1. tetragonal Rh4MgSr2As3 (P-4m2, tetragonal): DFT (r2SCAN) ε_2^inter(0.5 eV) 55, ε_2^inter(0.75 eV) 43, ε_2^inter(1 eV) 33, ε_2^inter(1.25 eV) 23, ε_2^inter(1.5 eV) 17, ε_2^inter(2 eV) 16
2. orthorhombic ZrCu2Si (Cmcm, orthorhombic): DFT (r2SCAN) ε_2^inter(3 eV) 15, ε_2^inter(5 eV) 11
3. monoclinic La4PNS2 (P2/m, monoclinic): DFT (r2SCAN) ε_2^inter(3 eV) 4.5, ε_2^inter(5 eV) 6.5
4. tetragonal Ga5Au3Y2 (P-4m2, tetragonal): DFT (r2SCAN) ε_2^inter(0.5 eV) 53, ε_2^inter(0.75 eV) 38, ε_2^inter(1 eV) 19, ε_2^inter(1.25 eV) 18, ε_2^inter(1.5 eV) 19, ε_2^inter(2 eV) 22
5. Ca2ZnAl (Fm-3m): DFT (r2SCAN) ε_2^inter(3 eV) 6.6, ε_2^inter(5 eV) 4.0
6. tetragonal Al4Ir3Fe (P4/mmm, tetragonal): DFT (r2SCAN) ε_2^inter(3 eV) 11, ε_2^inter(5 eV) 8.7
7. orthorhombic Au4Pt (Cmmm, orthorhombic): DFT (r2SCAN) ε_2^inter(0.5 eV) 57, ε_2^inter(0.75 eV) 32, ε_2^inter(1 eV) 21, ε_2^inter(1.25 eV) 16, ε_2^inter(1.5 eV) 14, ε_2^inter(2 eV) 13
8. orthorhombic In4Rh4La3 (Immm, orthorhombic): DFT (r2SCAN) ε_2^inter(3 eV) 13, ε_2^inter(5 eV) 5.9
9. tetragonal AlNi3Ca2Ge4 (P-4m2, tetragonal): DFT (r2SCAN) ε_2^inter(3 eV) 11, ε_2^inter(5 eV) 8.3
10. tetragonal InCoSc2C (P4/mmm, tetragonal): DFT (r2SCAN) ε_2^inter(3 eV) 13, ε_2^inter(5 eV) 7.1
11. tetragonal Al16Co3Hf4 (P4/mmm, tetragonal): DFT (r2SCAN) ε_2^inter(3 eV) 17, ε_2^inter(5 eV) 12
12. rhombohedral Mo4Nb3 (R-3, rhombohedral): DFT (r2SCAN) ε_2^inter(3 eV) 20, ε_2^inter(5 eV) 21